DFT results

SnPtS4, ultrathin sheet, fixed SnPtSe4 cell by DFT-PBE => ionization energy 6.31 eV
PbSi5N8 (F-43m) by PET-OMAD-S (machine-learned potential) => formation enthalpy -0.70 eV/atom